InAl3P4 (Amm2), at a pressure of 6 GPa
functional: r²SCAN
longest In bond length in the first coordination shell: 2.469 Å
(V − V0)/V0: -6.036 %

InSe (C2/m), +0.75% biaxial strain parallel to (100)
functional: HSE06+D3
longest In bond length in the first coordination shell: 2.786 Å